Simulation summary

Formula	Symmetry	Method	Remark	Electron effective mass m* [m₀]
Mg3BeN2O	P4/mmm	DFT-PBEsol	-	0.24
MgP2	Pna21	DFT (LDA)	-	0.48
GeSbO2I	I4mm	DFT-PBEsol	-	0.26
NaCaLuF6	P3	TASK	-	1.53
Na3LiH4S4	P1	DFT-PBEsol	-	0.43
Ga4InAl2N7	R3m	DFT-PBEsol	-	0.30
SbNTe	P21/c	HLE17	-	0.82
SrAg2SiS4	I222	MVS	-	0.33
Sr2CaBN3	P4/mmm	BEEF-vdW	-	0.32
ScHOSe	P21/m	DFT (r2SCAN)	-	1.25
CsLi2Sb	Pmmn	mTASK	-	0.47
AgInS2O8	C2/m	hybrid DFT (HSE06)	-	0.50
K2N3Br	P4/mbm	optB88-vdW	-	0.82
InScAl3N5	R3m	optB88-vdW	-	0.32
Ba6Bi3IBr2	C2/m	DFT (r2SCAN)	doubtful	0.41
NaSeO4	P-1	DFT (r2SCAN)	-	1.00
K2Al2P2S	C2/m	DFT (r2SCAN)	doubtful	0.38
Li2CdSiSeTe3	Cm	r²SCAN+rVV10+SOC	-	0.26
CsPSSe2	Immm	MS1	-	1.18
Sn2H3Br	Cmcm	rVV10	-	0.29
Mg2Ge2AsP3	C2	DFT-PBEsol	doubtful	0.35
MgGe2O5	Cmcm	DFT (LDA)	-	0.30
Li2GaVO4	I-4	DFT (r2SCAN)	-	0.83
Mg2PI	R3m	DFT (r2SCAN)	-	0.47